Calculated properties

amorphous phase of In-Ga-Zn-O with 1:4:1 cation stoichiometry, O atom (bonded to 3 Ga at 1.82 to 2.16 Å), quenched structure 2, no defects; HSE06 on r²SCAN geometries (remark: such values missed their lab check; a learned potential made the glass); quadrupole coupling C_Q of ¹⁷O: 7.14 MHz
gas-phase dissociation CuH(dmap) → CuH + dmap, dmap: 1-dimethylamino-2-propoxo; PBE0-D3(BJ)//ωB97X-D3(BJ) (remark: not checked against measurements); bond dissociation energy at 0 K: 2.60 eV
Br-substituted a-InGaZnO₄ (initially bare, 3.4 O nm⁻² replaced, 2 Br for each), 1.16 nm² surface cell; r²SCAN+rVV10 (remark: a rebuilt layer, which a real surface needn't reach; from a provisional projection; one patch of a glass that a learned potential made); mean Br-Ga ICOHP (added Br bonded to 1 Ga): -6.81 eV; mean Br-Ga bond order ICOBI (added Br bonded to 1 Ga): 0.96
Li adatom defect in free-standing monolayer MoTe₂ (2H phase); r²SCAN+rVV10 (remark: not checked against measurements); binding energy of the free neutral atom to the sheet (positive if bound): 1.57 eV
freestanding HfO₂ membrane with (001) faces and 6 cation layers, derived from the polar oIII polymorph (Pca2_1), without surface passivation, polar axis along [001], surfaces designated by the film's polarization as cut; LDA on r²SCAN+rVV10 geometries (remark: not checked against measurements; the film left that phase as it relaxed, and what it became depends on the search); excess energy per surface area (mean of both faces, relative to the crystal): 1.811 J/m²; energy relative to the bulk monoclinic (P21/c) phase: 542.2 meV per cation; vacuum level at the polarization's positive face minus that at its negative face: 0.00 eV
Ni_i in amorphous Al₂O₃, charge +3, Fermi level at the gap centre, ⟨lowest-energy site⟩ averaged over the simulation cells; PBEsol on r²SCAN geometries (remark: not checked against measurements; a learned potential made the glass; charge or spin leaves the guest in some cells; the glass settled further in some cells; this method may prefer other sites); solution energy (against bulk Ni): 4.56 eV; solution energy (against a free Ni atom): -0.90 eV
beta-gallia (C2/m), hydrogen-indium pair (Hᵢ–In_Ga), q = +1, 6-coordinate Ga site, point group C1; r²SCAN; bond length H-O (at the defect, 80-site cell, one k-point): 0.997 Å; distance H···O (to the nearest acceptor that the defect's H faces, 80-site cell, one k-point): 1.728 Å; net spin moment: 0 μB
F–Si(100)(2×1) with one Si–F bond per dimer atom, C atom (in C4H10Ga; bonded to 3 H and C; one of 2 alike) of reacted GaEt3 (split into C4H10FGa (with F from the slab, with no bond to the surface) and C2H5 (on Si)), adsorbed at an areal density of 0.85/nm²; PBEsol ΔSCF on r²SCAN+rVV10 geometries (remark: its lab check passed, but had no case like this; other products may be lower); core-level C 1s binding energy (from the vacuum level of the adsorbate-free surface, calibrated to one measured line): 290.51 eV
5-layer stack of WSe2 in AbA BcB CaC AbA CaC stacking, stacking written from the bottom layer up, anion sites capitalized; rev-vdW-DF2 (remark: not checked against measurements); computed band gap: 1.0 eV
amorphous-phase GeS₂, reaction Ge-S + H2O → Ge-OH + H-S of one molecule with one Ge-S bond, for one representative 2.23 Å Ge–S bond, attacked Ge coordinated by 4 S, leaving S by 2 Ge, Ge–S–Ge angle 109°; r²SCAN+rVV10 (remark: not checked against measurements; a learned potential made the glass; other bonds change too); energy of the molecule beside the bond before it reacts (relative to the free gas and the empty glass): -0.28 eV
amorphous Si-O-C network in which 9% of the atoms are C and none are H (model stoichiometry Si₄₂C₁₀O₆₄), reaction Si-C + H2O → Si-OH + H-C of one molecule with one Si-C bond, at one 1.89 Å bond picked as typical, with the attacked Si bonded to 3 O and 1 C, and the leaving C to 4 Si at angles of 107°, 114° and 117° to the bond, with the molecule beside it, before it reacts; r²SCAN+rVV10 (remark: the glass is a bond-switching model); Bader charge of the attacked Si: 3.14 e; Bader charge of the leaving C: -2.73 e; Bader charge of the molecule's O: -1.28 e; Bader charge of the transferred H: 0.62 e
alpha-quartz SiO2 (P3221), Pd on Si's site, net spin 2 μB at charge 0 and 1 μB at charge -1, in a metastable form at charge -1; r²SCAN (remark: the spin is unsure; a lower state was found; from an extrapolated curve; such barriers missed their lab check, and real ones can be far lower); classical capture barrier from the configuration-coordinate curves (electron capture at charge 0): 2.28 eV; classical capture barrier from the configuration-coordinate curves (hole capture at charge -1): 0.59 eV
gas-phase reaction BH2(OtBu) → BH2(OH) + Me2C=CH2; PBE0-D3(BJ) (remark: not checked against measurements); activation enthalpy at 298 K (one step): 219.3 kJ/mol; activation entropy at 298 K and 1 bar (one step): 21 J/(mol K)
reaction Ru(cyclo[CCHCHCHCHCH])(chd)* → Ru(chd)* + cyclo[CCHCHCHCHCH]* on Ru/Si-terminated CsCl-type RuSi(110), chd: 1,3-cyclohexadiene; harmonic transition-state theory on RPBE//rev-vdW-DF2; log10 of the forward rate constant in s⁻¹ (200 °C): 7.3; log10 of the forward rate constant in s⁻¹ (300 °C): 8.3; log10 of the forward rate constant in s⁻¹ (400 °C): 9.1; log10 of the backward rate constant in s⁻¹ (300 °C, per site at unit coverages): 7.5
hydrogenated amorphous silicon carbonitride (SiCN:H) with 21% H (modelled as Si46N32C26H28), reaction Si-N + H2O → Si-OH + H-N of one molecule with one Si-N bond, at the bond with the lowest transition state found; r²SCAN+rVV10 (remark: barely checked against measurements; the glass is a bond-switching model; this glass's gap and easiest reactions may be those of defects; probably about 0.2 eV too low, to judge by coupled cluster on molecules); activation barrier (from the molecule's lowest state beside the bond): 0.45 eV
adsorbate layer of CH on NbSi₂(101̄2) with Si termination, surface cell area 1.53 nm²; rev-vdW-DF2; work function (0.7 per nm²): 4.88 eV; mean Bader charge per adsorbate (0.7 per nm²): -1.71 e; work function (2.0 per nm²): 4.74 eV; mean Bader charge per adsorbate (2.0 per nm²): -1.74 e; work function (3.9 per nm²): 4.51 eV; mean Bader charge per adsorbate (3.9 per nm²): -1.61 e